Computed values

[HSE06] orthorhombic Li2O3Ti in Cmmm: density = 3.329 g/cm³, mean nearest-neighbor separation = 1.960 Å, lattice parameter along the a axis = 3.954 Å, b-axis lattice constant = 9.349 Å, c = 2.961 Å, ⟨d⟩ from the Ti site to its 6 NNs = 1.962 Å [experiment: Li2O3Ti (C2/c): density 3.46 g/cm³]
[r²SCAN] hexagonal CSc3 in P63/mcm: density = 2.942 g/cm³, mean nearest-neighbor separation = 2.249 Å, lattice parameter along the a axis = 5.800 Å, c = 5.690 Å, ⟨d⟩ from the C site to its 6 NNs = 2.249 Å
[r²SCAN] tetragonal CaNiPb in P4/nmm: density = 7.282 g/cm³, mean nearest-neighbor separation = 2.789 Å, lattice parameter along the a axis = 4.523 Å, c = 6.821 Å, ⟨d⟩ from the Pb site to its 4 NNs = 2.655 Å
[r²SCAN] cubic InOSr3 in Pm-3m: density = 4.642 g/cm³, mean nearest-neighbor separation = 2.817 Å, lattice parameter along the a axis = 5.203 Å, ⟨d⟩ from the Sr site to its 2 NNs = 2.601 Å
[r²SCAN] rhombohedral CHf2Sn in R-3m: density = 11.55 g/cm³, mean nearest-neighbor separation = 2.479 Å, lattice parameter along the a axis = 3.353 Å, c = 21.61 Å, ⟨d⟩ from the Hf site to its 3 NNs = 2.276 Å [experiment: CHf2Sn (P63/mmc): density 11.8 g/cm³]
[r²SCAN] orthorhombic C4HfMo2Nb in Cmmm: density = 9.615 g/cm³, mean nearest-neighbor separation = 2.216 Å, lattice parameter along the a axis = 6.309 Å, b-axis lattice constant = 8.902 Å, c = 3.145 Å, ⟨d⟩ from the Mo site to its 6 NNs = 2.227 Å
[r²SCAN] rhombohedral AuLaZn2 in R3m: density = 8.896 g/cm³, mean nearest-neighbor separation = 2.764 Å, lattice parameter along the a axis = 4.414 Å, c = 15.49 Å, ⟨d⟩ from the Au site to its 10 NNs = 2.934 Å
[r²SCAN] cubic BrK2O6Y in Fm-3m: density = 4.396 g/cm³, mean nearest-neighbor separation = 2.044 Å, lattice parameter along the a axis = 8.032 Å, ⟨d⟩ from the Br site to its 6 NNs = 1.787 Å